Simulation summary

transition-state theory on rev-vdW-DF2//r2SCAN+rVV10 gives the reaction Mo(NtBu)2(NMe2)2 → Mo(NtBu)2(NMe2)* + NMe2* (Mo(NtBu)2(NMe2)2 = bis(tert-butylimido)bis(dimethylamido)molybdenum) at a full inhibitor layer of acetylacetone (enol) (bound by Hacac → C5H7O2* + ½ H2; 3.4 per nm²), less one molecule per cell, on pristine (100) surface of TiN (1.78 nm² periodic slab, gas held at 10 Pa) (remark: not checked against measurements; a product has no bond to the surface, and might desorb; an unconfirmed saddle; with estimated vibrations) a log10(k_−1/s⁻¹) for the reverse step at 250 °C of -4.4.

transition-state theory on rev-vdW-DF2//r2SCAN+rVV10 predicts that the reaction Hf(NEtMe)4 → C12H31HfN4* + H* (by C-H scission; Hf(NEtMe)4 = tetrakis(ethylmethylamido)hafnium) at a full inhibitor layer of trimethoxy(propyl)silane (bound by Si(nPr)(OMe)3 → SiC5H13O2* + CH2O* + ½ H2; 2.0 per nm²) on clean W(110) (1.48 nm² periodic slab, gas held at 10 Pa) (remark: not checked against measurements; a product has no bond to the surface, and might desorb; an unconfirmed saddle; the inhibitors move aside, over an unknown barrier; with estimated vibrations) has a log10(k_−1/s⁻¹) for the reverse step at 250 °C of 7.9.

transition-state theory on r2SCAN+rVV10 gives the reaction nPrCOOH → C4H7O* + O* + H* (in which further bonds part too; nPrCOOH = butanoic acid) on clean Mo(110) (1.12 nm² periodic slab, gas held at 10 Pa) (remark: this method missed its lab check on sticking probabilities; other bonds change too) a log10(k_−1/s⁻¹) for the reverse step at 250 °C of -16.5.

transition-state theory on HSE06-D3(BJ)//r2SCAN+rVV10 predicts that the reaction O-H* + HfCp(NMe2)3 → O-Hf(C5H5)(NMe2)2* + HNMe2 (HfCp(NMe2)3 = (cyclopentadienyl)tris(dimethylamido)hafnium) at a full inhibitor layer of methanesulfonic acid (bound by MeSO3H + OH* → CH3SO3* + H2O; 3.4 per nm²), less one molecule per cell, on OH-terminated amorphous SiO₂ (4.1 OH nm⁻²) (1.45 nm² periodic slab, gas held at 10 Pa) (remark: not checked against measurements; a spectator ligand has slipped on or left its metal; an unconfirmed saddle; one patch of a glass that a learned potential made; the slab has a lower form; with estimated vibrations) has a log10(k_−1/s⁻¹) for the reverse step at 250 °C of 11.1.

transition-state theory on rev-vdW-DF2//r2SCAN+rVV10 gives the reaction HfI4 → HfI3* + I* at a full inhibitor layer of ethanol (bound by EtOH → C2H5O* + ½ H2; 5.7 per nm²) on clean Ru(0001) (1.57 nm² periodic slab, gas held at 10 Pa) (remark: not checked against measurements; a product has no bond to the surface, and might desorb; from a constrained structure, not a true saddle; includes a rearrangement of the surface; other bonds change too; the inhibitors move aside, over an unknown barrier; the top may be a constrained point on the way into the layer; with estimated vibrations) a log10(k_−1/s⁻¹) for the reverse step at 250 °C of -28.2.

transition-state theory on optB88-vdW//r2SCAN+rVV10 predicts that the reaction HfCl4 → HfCl3* + Cl* at a full inhibitor layer of butylamine (bound by BuNH2 + OH* → C4H10N* + H2O; 4.2 per nm²) on OH-terminated amorphous HfO₂ (6.7 OH nm⁻²) (1.19 nm² periodic slab, gas held at 10 Pa) (remark: not checked against measurements; from a constrained structure, not a true saddle; one patch of a glass that a learned potential made; other bonds change too; with estimated vibrations) has a log10(k_−1/s⁻¹) for the reverse step at 250 °C of 7.3 and a base-10 logarithm of the per-site forward rate in s⁻¹ at 250 °C, assuming no reverse reaction of 4.1.

transition-state theory on HSE06-D3(BJ)//r2SCAN+rVV10 gives the reaction O-H* + HfCl4 → O-HfCl3* + HCl on β-Si3N4(0001) with 6.0 OH and 6.0 NH per nm² (1.50 nm² cell, gas at 10 Pa) (remark: r2SCAN+rVV10 missed its lab check on sticking probabilities; a lower path may exist; the slab has a lower form) a log10(k_−1/s⁻¹) for the reverse step at 250 °C of 8.2 and a log10 of the reactive sticking probability at 250 °C of -5.8.

transition-state theory on optB88-vdW//r2SCAN+rVV10 predicts that the reaction HfCp(NMe2)3 → C11H22HfN3* + H* (by C-H scission; HfCp(NMe2)3 = (cyclopentadienyl)tris(dimethylamido)hafnium) at a full inhibitor layer of butanethiol (bound by BuSH → C4H9S* + ½ H2; 6.1 per nm²), less one molecule per cell, on clean Cu(111) (1.48 nm² periodic slab, gas held at 10 Pa) (remark: not checked against measurements; a product has no bond to the surface, and might desorb; a surface atom is drawn up, over an unknown barrier; an unconfirmed saddle; with estimated vibrations) has a log10(k_−1/s⁻¹) for the reverse step at 250 °C of 12.7.